Pb2Sb2Te3S2 [Cm, monoclinic] by r2SCAN => formation energy -0.28 eV/atom
Fe4CoPd3 [P4/mmm, tetragonal] by HSE06 (remark: doubtful: it includes the strain energy of another functional's geometry) => formation energy -0.33 eV/atom